Simulation summary

According to r²SCAN, Tl3BeF5 (space group I4/mcm) has a hole mass (in the ab plane) of 1.0 m_e and a hole mass (along c) of 8.2 m_e.

According to r²SCAN+U, monoclinic Ba2PrWO6 (space group C2/m, #12) has a hole mass (at 7° from c) of 2.1 m_e, a hole mass (along b) of 2.3 m_e and a hole mass (at 7° from the normal to the bc plane) of 15 m_e.

At the r²SCAN+rVV10 level, monoclinic C16H14NPS2 (space group Pc, #7) shows a hole mass (at 8° from [101]) of 16 m_e and a hole mass (at 12° from [10−1]) of 24 m_e.

At the r²SCAN level, orthorhombic LaB2O4F (space group Pbca, #61) shows a hole mass (along b) of 2.7 m_e, a hole mass (along c) of 3.2 m_e and a hole mass (along a) of 17 m_e.

According to r²SCAN+rVV10, monoclinic Tl2CS3 (space group C2/c, #15) has a hole mass (at 17° from the normal to the ab plane) of 1.1 m_e, a hole mass (along b) of 1.2 m_e and a hole mass (at 17° from a) of 2.2 m_e.

According to r²SCAN, tetragonal ZnTiN2 (space group I-42d, #122) has a hole mass (in the ab plane) of 1.0 m_e and a hole mass (along c) of 1.4 m_e.

According to r²SCAN+rVV10, C12H8Br2S (space group Pc) has a hole mass (along a) of 2.0 m_e, a hole mass (normal to the ab plane) of 25 m_e and a hole mass (along b) of 25 m_e.

According to r²SCAN, tetragonal Rb2TlTaO4 (space group I-4, #82) has a hole mass (in the ab plane) of 5.5 m_e and a hole mass (along c) of 18 m_e.

According to r²SCAN+rVV10, tetragonal SrUP2S8 (space group P4_2/mbc, #135) has a hole mass (along c) of 5.3 m_e.

At the r²SCAN+rVV10 level, monoclinic Ca6As2PN (space group P2_1/c, #14) shows a hole mass (at 2° from the normal to the ab plane) of 0.84 m_e, a hole mass (along b) of 1.7 m_e and a hole mass (at 2° from a) of 3.2 m_e.

At the r²SCAN+rVV10 level, monoclinic K2TlInBr4 (space group P2/m, #10) shows a hole mass (at 4° from the normal to the ab plane) of 2.5 m_e, a hole mass (at 4° from a) of 6.1 m_e and a hole mass (along b) of 6.5 m_e.

At the r²SCAN+rVV10 level, monoclinic LaPS4 (space group P2_1/c, #14) shows a hole mass (along b) of 0.79 m_e, a hole mass (at 9° from the normal to the ab plane) of 1.8 m_e and a hole mass (at 9° from a) of 5.8 m_e.

According to r²SCAN+rVV10, monoclinic NaZrBr4 (space group P2/m, #10) has a hole mass (along b) of 0.43 m_e and a hole mass (along a) of 28 m_e.

At the r²SCAN level, NaLiPd2F6 (space group R3) shows a hole mass (in the ab plane) of 22 m_e and a hole mass (along c) of 8.9 m_e.

According to r²SCAN+rVV10, tetragonal CsCaSb (space group P4/nmm, #129) has a hole mass (in the ab plane) of 3.0 m_e and a hole mass (along c) of 3.9 m_e.

According to r²SCAN+U+rVV10, monoclinic K2CoCl4 (space group P2_1/m, #11) has a hole mass (along b) of 4.7 m_e, a hole mass (at 5° from c) of 27 m_e and a hole mass (at 5° from the normal to the bc plane) of 33 m_e.

At the r²SCAN level, tetragonal Na5Nd4Si4O16F (space group I-4, #82) shows a hole mass (in the ab plane) of 24 m_e and a hole mass (along c) of 6.1 m_e.

At the r²SCAN level, hexagonal BaPdO3 (space group P6_3mc, #186) shows a hole mass (in the ab plane) of 9.2 m_e and a hole mass (along c) of 1.8 m_e.

According to r²SCAN+rVV10, Rb2SmPuTe4 (space group P2/m) has a hole mass (at 3° from a) of 0.44 m_e, a hole mass (along b) of 1.4 m_e and a hole mass (at 3° from the normal to the ab plane) of 6.5 m_e.

According to r²SCAN+rVV10, KNaPo (space group Pnma) has a hole mass (along a) of 0.63 m_e, a hole mass (along c) of 1.9 m_e and a hole mass (along b) of 3.0 m_e.

According to r²SCAN+U, triclinic CoFeV4O12 (space group P1, #1) has a hole mass (at 4° from b) of 14 m_e and a hole mass (at 10° from c) of 18 m_e.

At the r²SCAN level, ZrAs2O7 (space group C2/c) shows a hole mass (along b) of 3.3 m_e, a hole mass (at 13° from [10−1]) of 3.5 m_e and a hole mass (at 6° from [101]) of 18 m_e.

When ZnS (phase not stated) is measured, the hole mass is 0.49 m_e (in the basal plane). When ZnS (wurtzite, P63mc) is measured, the hole mass is 1.4 m_e (along c). At the r²SCAN level, trigonal ZnS (space group P3m1, #156) shows a hole mass (in the ab plane) of 1.1 m_e and a hole mass (along c) of 2.0 m_e.

According to r²SCAN+rVV10, orthorhombic Sr4As3 (space group Pbam, #55) has a hole mass (along a) of 0.42 m_e, a hole mass (along b) of 1.6 m_e and a hole mass (along c) of 1.8 m_e.